* In4SnTe7 (No. 164): rVV10 C33 39.41 GPa, C44 6.96 GPa, ν (Hill average) 0.359
* AgCu6In (No. 187): DFT-PBEsol C33 254.3 GPa, C44 42.08 GPa, ν (Hill average) 0.352, longitudinal acoustic velocity (polycrystalline average) 4.603 km/s, isotropic aggregate VS 2.200 km/s, ΘD (elastic) 312.1 K
* Ti2CO (P-3m1): DFT-PBEsol C33 378.9 GPa, C44 153.3 GPa, ν (Hill average) 0.271, longitudinal acoustic velocity (polycrystalline average) 8.755 km/s, isotropic aggregate VS 4.910 km/s, ΘD (elastic) 761.7 K
* CY5 (No. 166): rVV10 C33 95.26 GPa, C44 13.58 GPa, ν (Hill average) 0.292, longitudinal acoustic velocity (polycrystalline average) 4.237 km/s, isotropic aggregate VS 2.294 km/s, ΘD (elastic) 251.3 K